DFT results

According to r2SCAN+rVV10, In2CoCuSe5 [I-42d] has a volume per atom of 24.7 Å³ per atom.
At the r2SCAN level, V2LaNaO6 [Fm-3m] shows a volume per atom of 10.9 Å³ per atom.
According to r2SCAN, Sn2MoNb [P2/c] has a heat of formation of -0.02 eV per atom.
According to r2SCAN, ScW4B [Pmmn] (remark: the magnetic order is undecided) has a net magnetic moment μ of 0.08 Bohr magnetons per atom.
At the r2SCAN+rVV10 level, Al2Co2S5 [Pmc21] shows a theoretical bandgap of 0.67 eV.
According to r2SCAN+U, Co2GeO5 [P21/c] has a volume per atom of 8.8 Å³ per atom.
According to HSE06, Mg3VO4 [Pm-3m] has a heat of formation of -2.71 eV per atom.
At the r2SCAN level, Al3CdSb5 [P21] shows a heat of formation of -0.20 eV per atom.